α-alumina, Hf_Al–V_Al complex, charge -1, spin 1/2, about C1 symmetry, nucleus: Al with 6 O at 1.85 to 1.94 Å, 1.89 Å from the atom with the most spin; PBEsol on HSE06 geometries; ²⁷Al nuclear quadrupole coupling constant (NQCC): -2.86 MHz; ∫(ρ↑ − ρ↓) dV over the atom's Voronoi cell: -0.003 electrons